Calculated properties

Compound; Symmetry; Case; Theory; Result
Ca₂AgIn₅; I4/mmm; neutral indium vacancy defect (next to 4 Ca and 8 In), supercell of 32 atoms; HSE06 hybrid DFT; density of states within about 0.4 eV of the Fermi level 0.421 states/eV per atom
RuNi7; Fm-3m; Pd substituting for Ru, 1 in 4; DFT (PBEsol); "density of states within about 0.4 eV of the Fermi level 1.604 states/eV per atom; spin polarisation near the Fermi level -35.86 %; net spin moment of the cell 15.13 μB; largest spin moment on one atom 0.799 μB"